Relaxed structures from a DFT study of an Al vacancy near the interface of pseudomorphic Al0.25Ga0.75N on GaN(0001)

They can include metastable forms and reference structures, such as a clean host or a free molecule. Learned potentials proposed many of the starting structures, and made any amorphous part.

A periodic cell (Al19Ga140N160, charge +2, net moment 1 μB), relaxed in r2SCAN:
319
Lattice="12.7344 0 0 0 11.0283 0 0 0 25.7721" pbc="T T T"
N 3.181 1.839 0.668
N 6.364 1.842 0.712
N 9.547 1.839 0.669
N 12.731 1.84 0.714
N 1.587 4.594 0.713
N 4.775 4.594 0.712
N 7.953 4.594 0.713
N 11.14 4.594 0.715
N 3.182 7.354 0.713
N 6.364 7.352 0.668
N 9.547 7.354 0.715
N 12.731 7.352 0.668
N 1.591 10.108 0.714
N 4.771 10.109 0.714
N 7.957 10.109 0.714
N 11.137 10.109 0.714
Ga 1.594 0.922 1.346
Ga 4.767 0.923 1.347
Ga 7.961 0.923 1.348
Ga 11.134 0.922 1.347
Ga 3.18 3.67 1.347
Ga 9.547 3.67 1.349
Ga 1.583 6.437 1.346
Ga 4.778 6.436 1.348
Ga 7.95 6.437 1.349
Ga 11.145 6.437 1.348
Ga 6.364 9.185 1.348
Ga 12.731 9.184 1.346
Ga 6.364 3.676 1.361
Ga 12.731 3.676 1.359
Ga 3.18 9.191 1.358
Ga 9.548 9.191 1.359
N 1.592 0.921 3.296
N 4.773 0.921 3.296
N 7.959 0.922 3.297
N 11.139 0.922 3.297
N 3.183 3.675 3.296
N 6.366 3.677 3.305
N 9.549 3.675 3.298
N 12.733 3.678 3.304
N 1.589 6.435 3.296
N 4.776 6.435 3.297
N 7.955 6.435 3.298
N 11.142 6.435 3.298
N 3.183 9.191 3.303
N 6.366 9.189 3.297
N 9.549 9.191 3.304
N 12.733 9.189 3.296
Ga -0.001 1.838 3.936
Ga 3.182 1.839 3.939
Ga 6.365 1.838 3.938
Ga 9.549 1.839 3.941
Ga 1.592 4.597 3.936
Ga 4.773 4.597 3.938
Ga 7.958 4.597 3.939
Ga 11.141 4.596 3.938
Ga -0.001 7.354 3.939
Ga 3.182 7.353 3.936
Ga 6.366 7.353 3.941
Ga 9.549 7.353 3.938
Ga 1.59 10.111 3.936
Ga 4.775 10.111 3.936
Ga 7.957 10.111 3.937
Ga 11.142 10.111 3.936
N 0.001 1.839 5.889
N 3.184 1.84 5.891
N 6.367 1.84 5.892
N 9.551 1.841 5.894
N 1.593 4.597 5.889
N 4.776 4.597 5.892
N 7.96 4.597 5.894
N 11.142 4.597 5.892
N 0.001 7.354 5.891
N 3.185 7.354 5.89
N 6.368 7.354 5.894
N 9.55 7.354 5.893
N 1.593 10.111 5.889
N 4.776 10.112 5.89
N 7.959 10.112 5.891
N 11.143 10.111 5.89
Ga 1.593 0.92 6.524
Ga 4.775 0.92 6.525
Ga 7.958 0.921 6.524
Ga 11.144 0.921 6.523
Ga 0.002 3.678 6.523
Ga 3.184 3.678 6.524
Ga 6.367 3.678 6.526
Ga 9.551 3.679 6.526
Ga 1.594 6.435 6.524
Ga 4.775 6.435 6.525
Ga 7.959 6.435 6.526
Ga 11.144 6.436 6.522
Ga 0.001 9.193 6.523
Ga 3.184 9.192 6.524
Ga 6.367 9.194 6.525
Ga 9.551 9.194 6.523
N 1.594 0.922 8.48
N 4.777 0.922 8.482
N 7.959 0.922 8.483
N 11.145 0.922 8.48
N 0.004 3.679 8.483
N 3.187 3.679 8.481
N 6.369 3.679 8.489
N 9.552 3.679 8.488
N 1.595 6.435 8.48
N 4.777 6.435 8.482
N 7.961 6.436 8.489
N 11.146 6.437 8.481
N 0.003 9.194 8.48
N 3.186 9.193 8.483
N 6.368 9.194 8.482
N 9.552 9.195 8.484
Ga 0.004 1.839 9.11
Ga 3.185 1.841 9.111
Ga 6.367 1.837 9.112
Ga 9.553 1.836 9.105
Ga 1.598 4.599 9.111
Ga 4.774 4.599 9.112
Ga 7.96 4.598 9.11
Ga 11.149 4.6 9.104
Ga 0.006 7.356 9.107
Ga 3.186 7.354 9.113
Ga 6.364 7.358 9.107
Ga 9.557 7.357 9.105
Ga 1.594 10.113 9.111
Ga 4.777 10.114 9.114
Ga 7.958 10.113 9.112
Ga 11.148 10.113 9.109
N 0.004 1.838 11.072
N 3.187 1.842 11.068
N 6.368 1.838 11.077
N 9.553 1.837 11.069
N 1.602 4.6 11.073
N 4.776 4.599 11.076
N 7.963 4.599 11.093
N 11.151 4.602 11.072
N 0.007 7.356 11.066
N 3.189 7.352 11.074
N 6.366 7.359 11.071
N 9.559 7.358 11.072
N 1.594 10.114 11.071
N 4.78 10.115 11.075
N 7.958 10.116 11.075
N 11.15 10.115 11.072
Ga 1.598 0.922 11.701
Ga 4.773 0.923 11.711
Ga 7.958 0.923 11.708
Ga 11.149 0.922 11.7
Ga 0.013 3.677 11.687
Ga 3.187 3.675 11.711
Ga 6.354 3.67 11.681
Ga 9.571 3.67 11.665
Ga 1.597 6.437 11.703
Ga 4.776 6.435 11.71
Ga 11.156 6.442 11.693
Ga 7.961 6.456 11.666
Ga 0.006 9.193 11.699
Ga 3.186 9.193 11.692
Ga 6.366 9.197 11.705
Ga 9.555 9.202 11.687
N 0.008 3.678 13.642
N 3.186 9.193 13.645
N 9.554 9.199 13.643
N 1.623 0.94 13.668
N 4.748 0.945 13.674
N 7.989 0.945 13.673
N 11.111 0.945 13.67
N 3.196 3.641 13.674
N 9.569 3.645 13.673
N 6.376 3.681 13.671
N 4.814 6.449 13.674
N 1.567 6.452 13.67
N 7.94 6.467 13.675
N 11.182 6.457 13.664
N 0.002 9.159 13.667
N 6.371 9.156 13.675
Ga 7.973 4.604 14.062
Ga 0.006 1.84 14.272
Al 3.185 1.839 14.267
Ga 6.366 1.847 14.326
Al 9.548 1.831 14.257
Ga 1.606 4.597 14.276
Ga 4.785 4.593 14.327
Ga 11.17 4.609 14.259
Al 0.013 7.36 14.261
Ga 3.189 7.355 14.277
Al 6.358 7.358 14.259
Ga 9.576 7.37 14.26
Ga 1.596 10.113 14.274
Ga 4.774 10.116 14.277
Ga 7.959 10.117 14.276
Ga 11.15 10.116 14.268
N 3.169 1.83 16.169
N 6.356 1.751 16.241
N 9.534 1.856 16.164
N 12.726 1.875 16.237
N 1.546 4.577 16.239
N 4.701 4.63 16.244
N 11.184 4.59 16.228
N 6.376 7.333 16.165
N 0.003 7.358 16.162
N 3.176 7.398 16.241
N 9.575 7.395 16.229
N 1.616 10.095 16.238
N 4.734 10.072 16.241
N 8 10.078 16.241
N 11.113 10.101 16.234
Ga 1.59 0.918 16.838
Ga 4.754 0.92 16.827
Ga 7.947 0.919 16.832
Ga 11.147 0.919 16.84
Ga 9.644 3.638 16.841
Al 0.015 3.668 16.831
Ga 3.179 3.658 16.828
Ga 1.591 6.433 16.831
Ga 4.766 6.431 16.832
Ga 11.171 6.447 16.839
Ga 7.975 6.546 16.843
Ga 0.004 9.188 16.837
Al 3.171 9.19 16.83
Ga 6.361 9.202 16.834
Al 9.562 9.21 16.832
N 6.451 3.731 17.289
N 6.313 3.652 18.479
N 12.722 3.667 18.724
N 3.169 9.191 18.728
N 9.552 9.19 18.725
N 1.613 0.937 18.8
N 4.719 0.927 18.8
N 7.992 0.931 18.799
N 11.097 0.942 18.796
N 3.162 3.625 18.8
N 9.538 3.637 18.775
N 1.552 6.448 18.797
N 7.922 6.449 18.776
N 11.174 6.45 18.796
N 4.801 6.46 18.8
N 6.363 9.146 18.796
N 12.727 9.153 18.797
Ga 6.351 1.645 19.448
Al 3.162 1.828 19.418
Al 9.546 1.82 19.416
Ga 12.728 1.837 19.414
Ga 1.554 4.595 19.411
Ga 11.178 4.603 19.416
Ga 4.598 4.682 19.448
Al 0.002 7.359 19.407
Ga 3.152 7.378 19.412
Al 6.348 7.358 19.414
Ga 9.583 7.383 19.417
Ga 1.584 10.109 19.412
Ga 4.748 10.077 19.411
Ga 7.969 10.077 19.413
Ga 11.142 10.11 19.412
Ga 8.113 4.687 19.464
N 3.174 1.835 21.298
N 9.545 1.841 21.291
N 6.36 1.881 21.342
N 4.806 4.571 21.342
N 7.914 4.572 21.344
N 12.728 7.35 21.291
N 6.366 7.351 21.29
N 12.726 1.875 21.363
N 1.551 4.574 21.361
N 11.164 4.574 21.358
N 3.179 7.387 21.362
N 9.542 7.387 21.358
N 1.618 10.088 21.364
N 4.738 10.088 21.361
N 7.987 10.091 21.361
N 11.103 10.089 21.362
Ga 1.586 0.916 21.983
Ga 4.744 0.915 21.988
Ga 7.974 0.918 21.988
Ga 11.136 0.918 21.983
Ga 3.162 3.655 21.988
Al 6.355 3.672 21.973
Ga 9.56 3.654 21.995
Al 12.729 3.671 21.982
Ga 1.577 6.437 21.982
Ga 11.149 6.439 21.984
Ga 4.777 6.451 21.987
Ga 7.943 6.456 21.994
Al 3.174 9.19 21.981
Ga 6.361 9.186 21.984
Al 9.549 9.193 21.982
Ga 12.729 9.181 21.981
N 6.363 3.676 23.849
N 1.621 0.939 23.928
N 4.738 0.94 23.925
N 7.987 0.94 23.924
N 11.101 0.939 23.927
N 3.181 3.637 23.925
N 9.543 3.637 23.927
N 12.728 3.676 23.864
N 7.92 6.449 23.927
N 1.552 6.452 23.927
N 4.807 6.45 23.924
N 11.172 6.452 23.926
N 6.363 9.148 23.926
N 12.729 9.149 23.927
N 3.18 9.19 23.865
N 9.545 9.188 23.864
Ga 6.362 1.843 24.544
Ga 12.729 1.842 24.544
Ga 1.581 4.594 24.544
Ga 4.775 4.592 24.544
Ga 7.948 4.591 24.547
Ga 11.144 4.594 24.546
Ga 3.177 7.357 24.543
Ga 9.549 7.358 24.546
Al 12.73 7.353 24.55
Ga 1.591 10.106 24.543
Ga 4.766 10.104 24.544
Ga 7.959 10.104 24.544
Ga 11.135 10.106 24.543
Al 3.177 1.837 24.551
Al 9.547 1.836 24.553
Al 6.362 7.352 24.553

A periodic cell (Al19Ga140N160, charge +3), relaxed in r2SCAN:
319
Lattice="12.7344 0 0 0 11.0283 0 0 0 25.7721" pbc="T T T"
N 0 1.839 0.714
N 3.185 1.837 0.666
N 6.367 1.841 0.709
N 9.548 1.838 0.664
N 1.59 4.594 0.715
N 4.778 4.593 0.711
N 7.954 4.592 0.71
N 11.141 4.592 0.712
N -0.001 7.351 0.668
N 3.183 7.354 0.715
N 6.367 7.351 0.666
N 9.547 7.352 0.712
N 1.593 10.108 0.713
N 4.774 10.11 0.71
N 7.959 10.109 0.712
N 11.139 10.107 0.716
Ga 1.597 0.922 1.348
Ga 4.77 0.922 1.349
Ga 7.963 0.922 1.348
Ga 11.135 0.921 1.347
Ga 3.183 3.669 1.349
Ga 9.548 3.668 1.348
Ga 4.78 6.436 1.349
Ga 7.952 6.435 1.349
Ga 11.145 6.435 1.347
Ga -0.001 9.183 1.349
Ga 6.366 9.184 1.347
Ga 6.366 3.675 1.362
Ga 12.732 3.675 1.36
Ga 1.584 6.437 1.35
Ga 3.183 9.191 1.359
Ga 9.548 9.189 1.359
N 1.59 0.922 3.299
N 4.77 0.921 3.299
N 7.955 0.921 3.3
N 11.135 0.922 3.299
N 3.18 3.675 3.299
N 6.362 3.677 3.308
N 9.544 3.675 3.299
N 12.729 3.678 3.307
N 1.585 6.436 3.3
N 4.773 6.435 3.3
N 7.952 6.434 3.3
N 11.138 6.435 3.299
N 3.18 9.192 3.306
N 6.362 9.189 3.299
N 9.545 9.191 3.307
N 12.73 9.19 3.3
Ga 3.179 1.839 3.941
Ga 6.363 1.838 3.94
Ga 9.546 1.839 3.942
Ga 12.729 1.838 3.937
Ga 1.587 4.597 3.937
Ga 4.769 4.597 3.94
Ga 7.955 4.597 3.94
Ga 11.136 4.597 3.938
Ga 3.179 7.354 3.938
Ga 6.362 7.354 3.942
Ga 9.545 7.352 3.939
Ga 12.728 7.354 3.941
Ga 1.586 10.112 3.937
Ga 4.772 10.111 3.939
Ga 7.953 10.111 3.939
Ga 11.138 10.111 3.937
N 3.178 1.841 5.897
N 6.36 1.841 5.899
N 9.542 1.841 5.9
N 12.726 1.84 5.896
N 1.583 4.598 5.895
N 4.767 4.599 5.898
N 7.95 4.598 5.899
N 11.132 4.598 5.896
N 3.176 7.357 5.895
N 6.36 7.356 5.899
N 9.541 7.354 5.897
N 12.725 7.355 5.897
N 1.584 10.113 5.895
N 4.77 10.114 5.898
N 7.95 10.113 5.899
N 11.133 10.112 5.896
Ga 1.584 0.923 6.524
Ga 4.768 0.923 6.528
Ga 7.951 0.922 6.529
Ga 11.134 0.921 6.526
Ga 3.174 3.679 6.524
Ga 6.358 3.679 6.527
Ga 9.541 3.679 6.528
Ga 12.724 3.679 6.523
Ga 1.583 6.437 6.522
Ga 4.766 6.439 6.525
Ga 7.95 6.436 6.528
Ga 11.132 6.436 6.526
Ga 3.176 9.196 6.525
Ga 6.359 9.194 6.53
Ga 9.542 9.193 6.527
Ga 12.726 9.194 6.523
N 1.584 0.926 8.488
N 4.768 0.926 8.494
N 7.947 0.923 8.497
N 11.131 0.923 8.49
N 3.169 3.68 8.488
N 6.354 3.681 8.497
N 9.536 3.679 8.494
N 12.719 3.681 8.489
N 1.58 6.44 8.485
N 4.764 6.442 8.489
N 7.946 6.435 8.495
N 11.127 6.437 8.49
N 3.175 9.2 8.491
N 6.357 9.194 8.497
N 9.537 9.193 8.495
N 12.724 9.197 8.485
Ga 3.175 1.843 9.111
Ga 6.357 1.843 9.115
Ga 9.541 1.841 9.113
Ga 12.725 1.841 9.108
Ga 1.577 4.603 9.105
Ga 4.757 4.604 9.101
Ga 7.947 4.599 9.114
Ga 11.127 4.6 9.111
Ga 3.169 7.361 9.107
Ga 6.356 7.356 9.114
Ga 9.536 7.354 9.116
Ga 12.721 7.359 9.104
Ga 1.579 10.117 9.109
Ga 4.767 10.117 9.116
Ga 7.948 10.114 9.118
Ga 11.133 10.112 9.11
N 3.181 1.847 11.087
N 9.54 1.841 11.088
N 12.726 1.84 11.077
N 6.359 1.852 11.099
N 1.573 4.606 11.075
N 4.746 4.612 11.074
N 7.938 4.595 11.098
N 11.117 4.599 11.085
N 9.526 7.348 11.092
N 3.166 7.365 11.078
N 6.355 7.353 11.091
N 12.714 7.36 11.068
N 1.578 10.121 11.077
N 4.771 10.126 11.093
N 7.944 10.118 11.095
N 11.13 10.111 11.079
Ga 1.585 0.928 11.7
Ga 4.77 0.933 11.71
Ga 7.951 0.926 11.704
Ga 11.138 0.918 11.696
Ga 3.16 3.688 11.688
Ga 6.325 3.697 11.673
Ga 9.534 3.675 11.702
Ga 12.716 3.68 11.682
Ga 1.57 6.447 11.69
Ga 4.751 6.446 11.691
Ga 7.94 6.429 11.711
Ga 11.13 6.44 11.697
Ga 3.17 9.206 11.688
Ga 6.354 9.192 11.706
Ga 9.54 9.191 11.693
Ga 12.725 9.195 11.696
N 12.705 3.68 13.643
N 3.181 9.222 13.65
N 11.111 0.931 13.669
N 1.632 0.957 13.677
N 4.772 0.972 13.723
N 7.972 0.952 13.709
N 9.512 3.636 13.705
N 3.149 3.663 13.674
N 6.279 3.722 13.675
N 7.901 6.408 13.725
N 1.537 6.47 13.661
N 4.769 6.471 13.676
N 11.152 6.454 13.673
N 6.356 9.146 13.688
N 9.533 9.18 13.659
N 12.73 9.165 13.669
Ga 6.384 1.908 14.242
Ga 7.898 4.541 14.241
Ga -0.001 1.842 14.264
Al 9.564 1.823 14.261
Al 3.184 1.865 14.261
Ga 1.548 4.62 14.258
Ga 4.687 4.646 14.297
Ga 11.123 4.603 14.26
Al 6.34 7.341 14.264
Ga 9.531 7.336 14.274
Ga 3.143 7.388 14.262
Al 12.713 7.365 14.256
Ga 1.582 10.129 14.272
Ga 4.776 10.126 14.274
Ga 7.945 10.101 14.265
Ga 11.137 10.102 14.27
N 9.601 1.795 16.165
N 0.018 1.878 16.231
N 3.239 1.927 16.165
N 1.537 4.608 16.222
N 11.158 4.574 16.231
N 6.309 7.284 16.17
N 9.491 7.318 16.247
N 3.155 7.426 16.225
N 12.704 7.362 16.157
N 1.632 10.126 16.237
N 7.971 10.065 16.237
N 11.103 10.061 16.235
N 4.774 10.158 16.246
N 6.547 2.167 16.36
N 7.751 4.268 16.36
Ga 11.2 0.875 16.847
Ga 1.619 0.956 16.839
Al 0.013 3.674 16.828
Ga 3.23 3.805 16.76
Ga 4.682 6.343 16.764
Ga 11.139 6.433 16.848
Ga 1.557 6.465 16.825
Al 9.551 9.148 16.835
Ga 0.011 9.188 16.839
Al 3.185 9.223 16.829
Ga 8.107 0.837 16.878
Ga 4.737 0.973 16.883
Ga 9.674 3.568 16.877
Ga 7.881 6.441 16.886
Ga 6.342 9.163 16.85
N 6.92 3.348 17.007
N 6.679 3.488 18.289
N 3.209 3.648 18.738
N 0.012 3.666 18.716
N 4.807 6.433 18.741
N 3.194 9.202 18.717
N 9.561 9.166 18.72
N 4.759 0.94 18.797
N 8.04 0.892 18.795
N 11.137 0.92 18.794
N 1.65 0.95 18.788
N 9.6 3.606 18.795
N 7.923 6.434 18.799
N 11.182 6.443 18.796
N 1.56 6.455 18.783
N 6.368 9.13 18.793
N 0.014 9.152 18.792
Ga 6.403 1.731 19.382
Ga 0.019 1.837 19.417
Al 3.192 1.846 19.404
Al 9.595 1.806 19.433
Ga 1.56 4.604 19.398
Ga 8.062 4.612 19.382
Ga 11.191 4.596 19.427
Al 6.359 7.338 19.408
Al 0.004 7.358 19.409
Ga 3.155 7.39 19.398
Ga 9.575 7.354 19.422
Ga 7.982 10.049 19.426
Ga 1.601 10.116 19.41
Ga 4.774 10.084 19.42
Ga 11.152 10.089 19.417
Ga 4.559 4.723 19.483
N 3.192 1.844 21.277
N 9.564 1.827 21.296
N 6.381 1.889 21.297
N 1.57 4.572 21.344
N 4.817 4.572 21.34
N 7.92 4.556 21.298
N 0.004 7.347 21.288
N 6.364 7.344 21.279
N 3.193 7.388 21.343
N 0.009 1.872 21.359
N 11.181 4.571 21.361
N 9.55 7.379 21.358
N 1.631 10.09 21.354
N 4.751 10.093 21.355
N 7.995 10.081 21.36
N 11.113 10.08 21.36
Ga 1.604 0.917 21.981
Ga 4.771 0.925 21.97
Ga 7.981 0.915 21.977
Ga 11.152 0.909 21.989
Al 0.007 3.669 21.983
Ga 3.168 3.65 21.997
Al 6.379 3.668 21.962
Ga 9.562 3.655 21.978
Ga 1.587 6.437 21.98
Ga 7.951 6.432 21.972
Ga 11.157 6.435 21.987
Ga 4.787 6.46 21.998
Ga 0.007 9.178 21.983
Al 3.186 9.193 21.978
Ga 6.371 9.179 21.985
Al 9.558 9.182 21.986
N 6.369 3.673 23.837
N 1.633 0.938 23.922
N 4.748 0.941 23.909
N 7.991 0.938 23.914
N 11.111 0.936 23.927
N 3.188 3.636 23.924
N 9.548 3.635 23.914
N 0.004 3.675 23.861
N 4.811 6.448 23.924
N 7.923 6.443 23.91
N 1.561 6.451 23.92
N 11.179 6.451 23.926
N 0.003 9.148 23.925
N 6.369 9.144 23.922
N 3.187 9.187 23.858
N 9.551 9.186 23.864
Ga 0.004 1.841 24.546
Ga 6.37 1.842 24.542
Al 9.553 1.835 24.546
Ga 1.587 4.594 24.548
Ga 4.785 4.589 24.545
Ga 7.955 4.588 24.542
Ga 11.149 4.59 24.543
Ga 3.182 7.358 24.547
Ga 9.551 7.352 24.543
Ga 1.598 10.105 24.544
Ga 4.773 10.105 24.54
Ga 7.965 10.103 24.544
Ga 11.141 10.102 24.547
Al 3.188 1.834 24.55
Al 6.371 7.349 24.551
Al 0.002 7.351 24.551

A periodic cell (Al19Ga140N160, charge +3), relaxed in r2SCAN:
319
Lattice="12.7344 0 0 0 11.0283 0 0 0 25.7721" pbc="T T T"
N -0.001 1.841 0.713
N 3.183 1.841 0.666
N 6.366 1.843 0.711
N 9.549 1.841 0.666
N 1.591 4.594 0.711
N 4.777 4.595 0.709
N 7.955 4.595 0.709
N 11.141 4.594 0.711
N -0.001 7.353 0.67
N 3.184 7.355 0.712
N 6.366 7.353 0.663
N 9.548 7.355 0.712
N 1.593 10.11 0.714
N 4.773 10.111 0.716
N 7.959 10.111 0.716
N 11.139 10.11 0.714
Ga 1.596 0.923 1.348
Ga 4.768 0.925 1.349
Ga 7.964 0.925 1.349
Ga 11.136 0.923 1.348
Ga 3.183 3.671 1.348
Ga 9.549 3.671 1.348
Ga 1.586 6.437 1.347
Ga 4.78 6.437 1.347
Ga 7.952 6.437 1.347
Ga 11.146 6.437 1.347
Ga -0.001 9.185 1.349
Ga 6.366 9.184 1.349
Ga -0.001 3.677 1.358
Ga 6.366 3.678 1.362
Ga 3.182 9.191 1.36
Ga 9.55 9.191 1.36
N 1.593 0.918 3.299
N 4.772 0.918 3.3
N 7.959 0.918 3.3
N 11.139 0.918 3.299
N 3.183 3.672 3.299
N 6.366 3.673 3.307
N 9.549 3.672 3.299
N 12.733 3.674 3.306
N 1.589 6.431 3.299
N 4.776 6.431 3.298
N 7.955 6.431 3.298
N 11.143 6.431 3.299
N 3.182 9.187 3.307
N 6.366 9.184 3.3
N 9.55 9.187 3.307
N 12.733 9.186 3.3
Ga -0.001 1.835 3.939
Ga 3.182 1.836 3.942
Ga 6.366 1.834 3.939
Ga 9.55 1.836 3.942
Ga 1.591 4.592 3.939
Ga 4.773 4.593 3.939
Ga 7.959 4.593 3.939
Ga 11.141 4.592 3.939
Ga -0.001 7.349 3.941
Ga 3.182 7.347 3.938
Ga 6.366 7.348 3.942
Ga 9.55 7.347 3.938
Ga 1.59 10.107 3.938
Ga 4.775 10.106 3.937
Ga 7.957 10.106 3.937
Ga 11.142 10.107 3.938
N -0.001 1.832 5.897
N 3.182 1.833 5.898
N 6.366 1.831 5.898
N 9.55 1.833 5.898
N 1.591 4.588 5.897
N 4.774 4.588 5.898
N 7.958 4.588 5.898
N 11.141 4.588 5.897
N -0.001 7.345 5.898
N 3.183 7.343 5.896
N 6.366 7.344 5.898
N 9.55 7.343 5.896
N 1.591 10.104 5.896
N 4.774 10.102 5.895
N 7.958 10.102 5.895
N 11.142 10.104 5.896
Ga 1.59 0.913 6.527
Ga 4.772 0.911 6.523
Ga 7.96 0.911 6.523
Ga 11.142 0.913 6.527
Ga 3.182 3.67 6.527
Ga 6.366 3.669 6.526
Ga 9.55 3.67 6.527
Ga 12.733 3.669 6.529
Ga 1.591 6.425 6.527
Ga 4.774 6.425 6.526
Ga 7.958 6.425 6.526
Ga 11.141 6.425 6.527
Ga -0.001 9.184 6.524
Ga 3.181 9.182 6.524
Ga 6.366 9.183 6.523
Ga 9.551 9.182 6.524
N 1.591 0.911 8.492
N 4.771 0.908 8.488
N 7.961 0.908 8.488
N 11.141 0.911 8.492
N 3.183 3.667 8.494
N 6.366 3.664 8.495
N 9.548 3.667 8.494
N 12.733 3.667 8.497
N 1.591 6.42 8.492
N 4.774 6.42 8.493
N 7.957 6.42 8.493
N 11.141 6.42 8.492
N 3.18 9.177 8.49
N 6.366 9.178 8.488
N 9.551 9.177 8.49
N 12.733 9.181 8.487
Ga -0.001 1.827 9.116
Ga 3.182 1.829 9.113
Ga 6.366 1.819 9.1
Ga 9.55 1.829 9.113
Ga 1.592 4.584 9.118
Ga 4.774 4.583 9.113
Ga 7.958 4.583 9.113
Ga 11.14 4.584 9.118
Ga -0.001 7.343 9.108
Ga 3.182 7.338 9.111
Ga 6.366 7.34 9.108
Ga 9.55 7.338 9.111
Ga 1.589 10.1 9.11
Ga 4.773 10.097 9.105
Ga 7.959 10.097 9.105
Ga 11.143 10.1 9.11
N -0.001 1.825 11.087
N 3.186 1.831 11.089
N 6.366 1.807 11.072
N 9.546 1.831 11.089
N 1.598 4.58 11.095
N 4.781 4.577 11.097
N 7.951 4.577 11.097
N 11.134 4.58 11.095
N -0.001 7.34 11.074
N 3.186 7.33 11.085
N 6.366 7.334 11.082
N 9.546 7.33 11.085
N 1.589 10.101 11.079
N 4.774 10.093 11.075
N 7.958 10.094 11.075
N 11.143 10.101 11.079
Ga 1.592 0.908 11.704
Ga 4.772 0.898 11.689
Ga 7.959 0.898 11.689
Ga 11.14 0.909 11.704
Ga 6.366 3.632 11.671
Ga 3.188 3.665 11.711
Ga 9.543 3.665 11.711
Ga 12.733 3.663 11.699
Ga 1.586 6.422 11.7
Ga 4.777 6.418 11.7
Ga 7.955 6.419 11.7
Ga 11.146 6.422 11.701
Ga -0.001 9.178 11.697
Ga 3.179 9.175 11.682
Ga 6.366 9.176 11.688
Ga 9.553 9.175 11.682
N 3.178 9.166 13.643
N 9.553 9.167 13.643
N 1.63 0.936 13.682
N 4.743 0.904 13.675
N 7.989 0.905 13.675
N 11.101 0.936 13.682
N 3.22 3.646 13.726
N 6.366 3.579 13.673
N 9.511 3.646 13.726
N 12.733 3.671 13.667
N 1.558 6.437 13.676
N 4.816 6.418 13.702
N 7.916 6.418 13.702
N 11.173 6.437 13.676
N 6.366 9.137 13.66
N 12.733 9.147 13.67
Ga 4.843 4.567 14.242
Ga 7.889 4.568 14.241
Ga 6.366 1.743 14.303
Ga -0.001 1.828 14.276
Al 3.196 1.826 14.262
Al 9.536 1.826 14.262
Ga 1.597 4.59 14.277
Ga 11.134 4.59 14.277
Al -0.001 7.345 14.262
Ga 3.175 7.333 14.26
Ga 9.557 7.334 14.26
Al 6.366 7.352 14.256
Ga 1.589 10.1 14.265
Ga 4.768 10.071 14.259
Ga 7.964 10.072 14.259
Ga 11.143 10.1 14.265
N 3.261 1.838 16.166
N 9.471 1.838 16.166
N -0.001 1.871 16.241
N 1.61 4.566 16.25
N 11.121 4.566 16.25
N -0.001 7.342 16.166
N 3.182 7.375 16.232
N 6.366 7.39 16.159
N 9.55 7.376 16.232
N 1.622 10.093 16.229
N 4.74 10.074 16.224
N 7.992 10.075 16.224
N 11.11 10.094 16.229
N 5.155 4.571 16.361
N 7.575 4.573 16.361
Ga 1.608 0.913 16.838
Ga 4.888 0.914 16.762
Ga 7.844 0.914 16.762
Ga 11.125 0.913 16.838
Al -0.001 3.669 16.836
Ga -0.001 9.185 16.838
Al 3.171 9.204 16.829
Ga 6.366 9.222 16.837
Al 9.561 9.204 16.829
Ga 3.182 3.609 16.886
Ga 9.551 3.609 16.886
Ga 1.581 6.435 16.851
Ga 11.152 6.435 16.851
Ga 4.791 6.582 16.878
Ga 7.941 6.583 16.878
N 6.366 4.312 17.007
N 6.366 4.031 18.291
N 4.756 0.961 18.74
N 7.976 0.962 18.74
N 12.733 3.686 18.72
N 3.174 9.207 18.717
N 9.558 9.208 18.717
N 1.633 0.954 18.786
N 11.1 0.954 18.786
N 3.186 3.65 18.797
N 9.545 3.65 18.797
N 1.557 6.462 18.798
N 4.801 6.509 18.795
N 7.931 6.509 18.796
N 11.176 6.462 18.798
N -0.001 9.165 18.792
N 6.366 9.174 18.789
Al 3.183 1.841 19.404
Al 9.55 1.842 19.404
Ga -0.001 1.853 19.407
Ga 1.563 4.61 19.42
Ga 11.169 4.611 19.42
Ga 4.699 4.672 19.38
Ga 8.032 4.673 19.38
Al -0.001 7.369 19.413
Ga 3.147 7.394 19.428
Al 6.366 7.391 19.434
Ga 9.585 7.395 19.428
Ga 1.586 10.123 19.413
Ga 4.751 10.089 19.405
Ga 7.981 10.089 19.405
Ga 11.146 10.123 19.413
Ga 6.366 1.602 19.477
N 3.188 1.843 21.276
N 9.545 1.844 21.276
N 6.366 1.89 21.337
N 4.824 4.581 21.297
N 7.908 4.581 21.297
N -0.001 7.36 21.291
N 6.366 7.37 21.296
N 4.741 10.107 21.347
N 7.991 10.107 21.347
N -0.001 1.884 21.351
N 1.561 4.583 21.357
N 11.171 4.583 21.357
N 3.183 7.399 21.362
N 9.549 7.4 21.362
N 1.624 10.099 21.357
N 11.108 10.099 21.357
Ga 1.592 0.929 21.979
Ga 4.743 0.926 21.997
Ga 7.99 0.926 21.997
Ga 11.14 0.929 21.979
Ga 3.182 3.671 21.97
Al 6.366 3.693 21.961
Ga 9.55 3.671 21.97
Al 12.733 3.68 21.981
Ga 1.579 6.446 21.988
Ga 11.153 6.446 21.988
Ga 4.782 6.453 21.978
Ga 7.95 6.453 21.978
Ga -0.001 9.19 21.984
Al 3.178 9.201 21.983
Ga 6.366 9.201 21.987
Al 9.554 9.202 21.983
N 6.366 3.681 23.836
N 1.627 0.946 23.921
N 4.742 0.946 23.924
N 7.99 0.946 23.924
N 11.105 0.946 23.921
N 3.189 3.643 23.909
N 9.543 3.643 23.909
N 12.733 3.681 23.86
N 1.556 6.458 23.926
N 4.809 6.453 23.914
N 7.923 6.452 23.914
N 11.176 6.458 23.926
N -0.001 9.156 23.926
N 3.185 9.197 23.862
N 6.366 9.157 23.923
N 9.547 9.197 23.862
Ga -0.001 1.848 24.544
Al 3.18 1.846 24.55
Al 9.552 1.846 24.55
Ga 6.366 1.853 24.545
Ga 1.587 4.597 24.541
Ga 4.78 4.596 24.542
Ga 7.952 4.596 24.542
Ga 11.145 4.598 24.541
Ga 3.182 7.362 24.543
Al 6.366 7.355 24.546
Ga 9.55 7.362 24.543
Ga 1.595 10.113 24.545
Ga 7.963 10.109 24.55
Ga 11.137 10.113 24.545
Al -0.001 7.358 24.553
Ga 4.769 10.109 24.55
